[HISS] V_O–N pair near the monoclinic HfO2(001)/amorphous SiO2 heterointerface, z = 2.5 Å into m-HfO2, with z = 0 at interface 1 (remark: one site in one model; the same calculation in HSE06 missed its lab check): transition level above valence band of monoclinic HfO2 (+2/-1) = 2.27 eV